AuAl2 (Fm-3m), freestanding 3.12 nm thick membrane with (111) surface orientation, made, slab of 27 atomic planes cleaved to leave Al 0.87 Å above the underlying Au plane on each face, conduction along [1-21] at 300 K
functional: RPBE on rescaled r2SCAN geometries
remark: not checked against measurements
ballistic conductance per width (Fermi level shifted by -0.2 eV): 23.9 G₀/nm
ballistic conductance per width (Fermi level shifted by -0.1 eV): 23.0 G₀/nm
ballistic conductance per width (Fermi level shifted by +0.1 eV): 22.5 G₀/nm
ballistic conductance per width (Fermi level shifted by +0.2 eV): 22.2 G₀/nm

Pt (Fm-3m), freestanding 0.68 nm thick membrane with (111) surface orientation, made, 3 atomic layers thick, top surface covered by an ordered nitrogen overlayer at 7.5 atoms nm⁻², T = 300 K, current ∥ [10-1]
functional: GGA-PBEsol
remark: not checked against measurements; the adsorbed layer is unstable against desorbing as molecules
ballistic conductance per width: 8.17 G₀/nm
ballistic conductance per cross-sectional area: 0.933 ×10¹⁵ S/m²
ratio to the bulk's ballistic conductance per area: 0.436
ratio to the bulk's conductivity (at the same constant relaxation time): 0.268
ratio to the clean film's ballistic conductance (along the same crystal direction): 0.488

MoP (P-6m2), free-standing 1.13 nm thick (11-20) film, 7 atomic layers, with 5.6 Cl atoms/nm² adsorbed in an ordered layer on the top face, 300 K, current along [1-100]
functional: PBEsol on rescaled r2SCAN geometries
remark: not checked against measurements; functionals differ widely on its moments; the adsorbed atoms are so close that they probably repel and overlap
ballistic conductance per width: 4.74 G₀/nm
ballistic conductance per cross-sectional area: 0.326 ×10¹⁵ S/m²
ratio to the bulk's ballistic conductance per area: 0.527
ratio to the bulk's conductivity (at the same constant relaxation time): 0.178
share of the ballistic conductance in the better-conducting spin channel: 50 %

RhSi (Pnma), freestanding 0.31 nm thick membrane with (010) surface orientation, made, at 300 K, for charge transport in the [001] direction in a slab of 2 atomic planes
functional: RPBE on rescaled r2SCAN geometries
remark: not checked against measurements; very sensitive to the Fermi level
ballistic conductance per width: 1.69 G₀/nm
ballistic conductance per cross-sectional area: 0.419 ×10¹⁵ S/m²
ratio to the bulk's ballistic conductance per area: 1.84
ratio to the bulk's conductivity (at the same constant relaxation time): 1.82

PdSi (Pnma), free-standing 0.56 nm thick (100) film, 8 atomic layers, both faces Si-terminated and cut 0.97 Å above the next Pd layer, 300 K, current along [001]
functional: r²SCAN
remark: not checked against measurements
ballistic conductance per width (Fermi level shifted by -0.2 eV): 3.83 G₀/nm
ballistic conductance per width (Fermi level shifted by -0.1 eV): 3.28 G₀/nm
ballistic conductance per width (Fermi level shifted by +0.1 eV): 2.11 G₀/nm
ballistic conductance per width (Fermi level shifted by +0.2 eV): 2.58 G₀/nm

Cu2Al3 (P-3m1), freestanding 0.2 nm thick membrane with (11-20) surface orientation, made, 1 atom thick, at 300 K, current in the [0001] direction
functional: r²SCAN
remark: not checked against measurements
ballistic conductance per width: 3.56 G₀/nm
ballistic conductance per cross-sectional area: 1.35 ×10¹⁵ S/m²
ratio to the bulk's ballistic conductance per area: 2.53
ratio to the bulk's conductivity (at the same constant relaxation time): 1.95

Ta2Si (I4/mcm), freestanding 0.39 nm thick membrane with (101) surface orientation, made, slab of 6 atomic planes cleaved to leave Ta 0.34 Å above the underlying Si plane on each face, conduction along [1-1-1] at 300 K
functional: RPBE on rescaled r2SCAN geometries
remark: not checked against measurements
ballistic conductance per width: 2.47 G₀/nm
ballistic conductance per cross-sectional area: 0.484 ×10¹⁵ S/m²
ratio to the bulk's ballistic conductance per area: 1.09
ratio to the bulk's conductivity (at the same constant relaxation time): 0.764

Cu (Fm-3m), free-standing 1.14 nm thick (110) film, 9 atomic layers, with 5.5 O atoms/nm² adsorbed in an ordered layer on the top face, 300 K, current along [001]
functional: RPBE on rescaled r2SCAN geometries
remark: not checked against measurements
ballistic conductance per width (Fermi level shifted by -0.2 eV): 8.61 G₀/nm
ballistic conductance per width (Fermi level shifted by -0.1 eV): 9.05 G₀/nm
ballistic conductance per width (Fermi level shifted by +0.1 eV): 10.1 G₀/nm
ballistic conductance per width (Fermi level shifted by +0.2 eV): 10.7 G₀/nm

Pt2Si (I4/mmm), freestanding 1.89 nm thick membrane with (001) surface orientation, made, 13 atomic layers, Si-terminated on both sides, T = 300 K, transport along [110]
functional: PBEsol + non-self-consistent spin-orbit coupling on rescaled r2SCAN geometries
remark: not checked against measurements
ballistic conductance per width (Fermi level shifted by -0.2 eV): 9.83 G₀/nm
ballistic conductance per width (Fermi level shifted by -0.1 eV): 9.95 G₀/nm
ballistic conductance per width (Fermi level shifted by +0.1 eV): 9.44 G₀/nm
ballistic conductance per width (Fermi level shifted by +0.2 eV): 8.86 G₀/nm

TiSi2 (Fddd), freestanding 0.87 nm thick membrane with (111) surface orientation, made, a < b < c setting, 14 atomic layers, Si-terminated on both faces with the cut 0.28 Å above the next Si layer, ordered F adlayer of 4.4 atoms/nm² on the top face, 300 K, current along [10-1]
functional: PBEsol on rescaled r2SCAN geometries
remark: not checked against measurements
ballistic conductance per width (Fermi level shifted by -0.2 eV): 3.77 G₀/nm
ballistic conductance per width (Fermi level shifted by -0.1 eV): 3.87 G₀/nm
ballistic conductance per width (Fermi level shifted by +0.1 eV): 3.71 G₀/nm
ballistic conductance per width (Fermi level shifted by +0.2 eV): 3.43 G₀/nm

Ag (Fm-3m), freestanding 1.19 nm thick membrane with (111) surface orientation, made, 5 atomic layers thick, top surface covered by an ordered oxygen overlayer at 6.9 atoms nm⁻², T = 300 K, current ∥ [1-21]
functional: r²SCAN
remark: not checked against measurements; magnetic here, unlike the bulk, perhaps spuriously
ballistic conductance per width (Fermi level shifted by -0.2 eV): 9.23 G₀/nm
ballistic conductance per width (Fermi level shifted by -0.1 eV): 9.76 G₀/nm
ballistic conductance per width (Fermi level shifted by +0.1 eV): 10.6 G₀/nm
ballistic conductance per width (Fermi level shifted by +0.2 eV): 10.3 G₀/nm

Rh (Fm-3m), free-standing 3.08 nm thick (111) film, 14 atomic layers, with 8 O atoms/nm² adsorbed in an ordered layer on the top face, 300 K, current along [10-1]
functional: PBEsol on rescaled r2SCAN geometries
remark: not checked against measurements
ballistic conductance per width: 61.2 G₀/nm
ballistic conductance per cross-sectional area: 1.55 ×10¹⁵ S/m²
ratio to the bulk's ballistic conductance per area: 0.667
ratio to the bulk's conductivity (at the same constant relaxation time): 0.472

TaN (Fm-3m), freestanding 3.08 nm thick membrane with (100) surface orientation, made, at 300 K, for charge transport in the [011] direction in a slab of 14 atomic planes
functional: PBEsol on rescaled r2SCAN geometries
remark: not checked against measurements; partly reconstructed from the ideal cut
ballistic conductance per width: 60.0 G₀/nm
ballistic conductance per cross-sectional area: 1.52 ×10¹⁵ S/m²
ratio to the bulk's ballistic conductance per area: 0.911
ratio to the bulk's conductivity (at the same constant relaxation time): 0.761

Os (P63/mmc), freestanding 1.08 nm thick membrane with (0001) surface orientation, made, 5 atomic layers thick, top surface covered by an ordered nitrogen overlayer at 7.7 atoms nm⁻², T = 300 K, current ∥ [11-20]
functional: PBEsol + non-self-consistent spin-orbit coupling on rescaled r2SCAN geometries
remark: not checked against measurements
ballistic conductance per width (Fermi level shifted by -0.2 eV): 12.8 G₀/nm
ballistic conductance per width (Fermi level shifted by -0.1 eV): 13.5 G₀/nm
ballistic conductance per width (Fermi level shifted by +0.1 eV): 14.5 G₀/nm
ballistic conductance per width (Fermi level shifted by +0.2 eV): 14.4 G₀/nm

W2N (I41/amd), freestanding 1.13 nm thick membrane with (101) surface orientation, made, 18 layers of atoms, both sides ending in W and cut 0.94 Å out from the next N/W plane, temperature 300 K, conduction along [1-1-1]
functional: RPBE on rescaled r2SCAN geometries
remark: not checked against measurements; functionals differ widely on its moments
ballistic conductance per width: 6.10 G₀/nm
ballistic conductance per cross-sectional area: 0.414 ×10¹⁵ S/m²
ratio to the bulk's ballistic conductance per area: 0.507
ratio to the bulk's conductivity (at the same constant relaxation time): 0.263
share of the ballistic conductance in the majority spin channel: 50 %

WC (P-6m2), freestanding 1.28 nm thick membrane with (0001) surface orientation, made, 9 atomic layers, W-terminated on both sides, ordered H adlayer of 6.8 atoms/nm² on the top surface, T = 300 K, transport along [11-20]
functional: r²SCAN
remark: not checked against measurements
ballistic conductance per width (Fermi level shifted by -0.2 eV): 6.26 G₀/nm
ballistic conductance per width (Fermi level shifted by -0.1 eV): 6.15 G₀/nm
ballistic conductance per width (Fermi level shifted by +0.1 eV): 6.44 G₀/nm
ballistic conductance per width (Fermi level shifted by +0.2 eV): 6.68 G₀/nm